Relaxed structures from a DFT study of C2H4 adsorbed on a free monolayer of h-BN

They can include metastable forms and reference structures, such as a clean host or a free molecule. Learned potentials proposed many of the starting structures, and made any amorphous part.

A slab (B25C2H4N25), relaxed in r2SCAN+rVV10 with the first atom held:
56
Lattice="12.5026 0 0 -6.2513 10.8276 0 0 0 21" pbc="T T F"
B 0 1.444 5.028
N 1.25 0.722 5.021
N 3.75 0.722 4.984
N 6.251 0.723 4.986
N 8.751 0.723 5.021
N 11.252 0.722 5.031
B 2.501 1.444 5.006
B 5.001 1.444 4.993
B 7.5 1.444 5.007
B 10.002 1.444 5.028
N 0 2.888 5.03
N 2.5 2.888 5.015
N 5.001 2.888 4.994
N 7.501 2.888 5.016
N 10.002 2.888 5.03
B -1.25 3.61 5.032
B 1.25 3.61 5.026
B 3.751 3.609 5.008
B 6.25 3.609 5.009
B 8.751 3.61 5.026
N -1.251 5.053 5.033
N 1.25 5.053 5.03
N 3.751 5.053 5.021
N 6.251 5.053 5.021
N 8.752 5.053 5.03
B -2.501 5.776 5.032
B 0 5.776 5.032
B 2.5 5.775 5.027
B 5.001 5.775 5.023
B 7.501 5.775 5.028
N -2.501 7.219 5.03
N 0 7.219 5.03
N 2.5 7.219 5.03
N 5.001 7.219 5.029
N 7.501 7.219 5.03
B -3.751 7.941 5.027
B -1.251 7.942 5.025
B 1.25 7.941 5.027
B 3.75 7.941 5.029
B 6.251 7.941 5.029
N -3.751 9.385 5.02
N -1.251 9.385 5.014
N 1.25 9.385 5.021
N 3.75 9.384 5.029
N 6.251 9.384 5.029
B -5.001 10.106 5.023
B -2.5 10.107 5.006
B -0.001 10.107 5.007
B 2.5 10.106 5.023
B 5.001 10.106 5.029
H 3.736 2.322 7.945
H 6.198 2.374 7.96
C 4.321 1.473 8.281
C 5.646 1.501 8.288
H 3.767 0.599 8.605
H 6.232 0.651 8.62

A slab (B25C2H4N25), relaxed in r2SCAN+rVV10 with the first atom held:
56
Lattice="12.5026 0 0 -6.2513 10.8276 0 0 0 21" pbc="T T F"
B 0 1.444 5.028
N 1.25 0.722 5.028
N 3.75 0.722 5.03
N 6.251 0.722 5.037
N 8.752 0.722 5.041
N 11.252 0.722 5.034
B 2.5 1.445 5.02
B 5.001 1.445 5.024
B 7.501 1.444 5.038
B 10.002 1.444 5.038
N 0 2.888 5.028
N 2.5 2.887 5.008
N 5.001 2.887 5.005
N 7.501 2.887 5.037
N 10.002 2.887 5.04
B -1.251 3.609 5.037
B 1.251 3.609 5.02
B 3.751 3.61 5.01
B 6.25 3.609 5.025
B 8.751 3.609 5.041
N -1.251 5.053 5.043
N 1.25 5.053 5.03
N 3.75 5.053 5.003
N 6.251 5.053 5.032
N 8.752 5.053 5.045
B -2.501 5.775 5.046
B 0 5.775 5.039
B 2.501 5.774 5.023
B 5 5.774 5.024
B 7.501 5.774 5.042
N -2.501 7.218 5.048
N 0 7.218 5.045
N 2.5 7.218 5.037
N 5.001 7.218 5.036
N 7.501 7.218 5.045
B -3.751 7.94 5.046
B -1.251 7.94 5.047
B 1.25 7.94 5.043
B 3.751 7.94 5.037
B 6.251 7.94 5.041
N -3.751 9.384 5.043
N -1.251 9.384 5.045
N 1.25 9.384 5.046
N 3.751 9.384 5.041
N 6.251 9.384 5.04
B -5.001 10.106 5.037
B -2.501 10.106 5.04
B 0 10.106 5.043
B 2.5 10.106 5.042
B 5.001 10.106 5.038
H 3.502 2.108 7.993
H 2.303 4.258 7.997
C 3.984 3.027 8.31
C 3.338 4.184 8.312
H 5.02 2.952 8.619
H 3.82 5.103 8.622

A slab (B25C2H4N25), relaxed in r2SCAN+rVV10 with the first atom held:
56
Lattice="12.5026 0 0 -6.2513 10.8276 0 0 0 21" pbc="T T F"
B 0 1.444 5.028
N 1.25 0.723 5.021
N 3.75 0.723 4.978
N 6.252 0.723 4.976
N 8.752 0.723 5.023
N 11.252 0.722 5.032
B 2.501 1.444 5.007
B 5.001 1.443 4.994
B 7.5 1.444 5.007
B 10.002 1.444 5.03
N 0 2.888 5.032
N 2.5 2.888 5.025
N 5.001 2.887 5.02
N 7.501 2.888 5.025
N 10.002 2.888 5.034
B -1.25 3.61 5.035
B 1.25 3.61 5.033
B 3.751 3.609 5.029
B 6.251 3.609 5.029
B 8.752 3.61 5.034
N -1.25 5.054 5.037
N 1.25 5.054 5.039
N 3.751 5.053 5.04
N 6.251 5.053 5.04
N 8.752 5.054 5.039
B -2.501 5.776 5.037
B 0 5.776 5.037
B 2.5 5.775 5.04
B 5.001 5.775 5.041
B 7.501 5.775 5.04
N -2.501 7.219 5.031
N 0 7.219 5.031
N 2.5 7.219 5.039
N 5.001 7.219 5.042
N 7.501 7.219 5.038
B -3.751 7.941 5.03
B -1.25 7.942 5.022
B 1.25 7.941 5.03
B 3.751 7.941 5.038
B 6.251 7.941 5.038
N -3.751 9.385 5.02
N -1.25 9.385 5.002
N 1.25 9.385 5.02
N 3.751 9.385 5.035
N 6.251 9.385 5.034
B -5.001 10.107 5.024
B -2.5 10.108 4.999
B -0.001 10.108 4.999
B 2.5 10.107 5.025
B 5.001 10.106 5.033
H 0.017 10.368 8.141
H -2.445 10.364 8.18
C 4.375 0.455 8.281
C 5.7 0.456 8.26
H 3.806 1.37 8.392
H 6.271 1.373 8.355

A slab (B25C2H4N25), relaxed in r2SCAN+rVV10 with the first atom held:
56
Lattice="12.5026 0 0 -6.2513 10.8276 0 0 0 21" pbc="T T F"
B 0 1.444 5.028
N 1.25 0.722 5.032
N 3.751 0.722 5.041
N 6.251 0.722 5.042
N 8.752 0.722 5.038
N 11.252 0.722 5.033
B 2.501 1.444 5.034
B 5.001 1.444 5.042
B 7.502 1.444 5.042
B 10.002 1.444 5.036
N 0 2.888 5.021
N 2.501 2.888 5.027
N 5.001 2.888 5.042
N 7.502 2.887 5.046
N 10.002 2.888 5.036
B -1.25 3.61 5.025
B 1.25 3.61 5.01
B 3.751 3.61 5.031
B 6.251 3.609 5.044
B 8.752 3.609 5.041
N -1.25 5.053 5.022
N 1.25 5.053 4.987
N 3.75 5.053 5.023
N 6.251 5.053 5.043
N 8.752 5.053 5.041
B -2.5 5.775 5.031
B 0.001 5.775 5
B 2.499 5.776 5
B 5.001 5.775 5.032
B 7.502 5.775 5.043
N -2.5 7.218 5.031
N 0 7.219 4.992
N 2.501 7.219 4.984
N 5.001 7.218 5.029
N 7.502 7.218 5.042
B -3.751 7.94 5.038
B -1.249 7.94 5.018
B 1.251 7.939 5
B 3.75 7.94 5.012
B 6.251 7.94 5.036
N -3.751 9.384 5.039
N -1.25 9.384 5.032
N 1.25 9.383 5.024
N 3.751 9.384 5.025
N 6.251 9.384 5.035
B -5.001 10.106 5.036
B -2.5 10.106 5.038
B 0 10.105 5.033
B 2.5 10.105 5.029
B 5.001 10.106 5.032
H -0.106 5.932 8.136
H 2.249 5.212 8.153
C 1.972 6.253 8.278
C 0.704 6.64 8.269
H 2.782 6.961 8.405
H 0.426 7.681 8.388
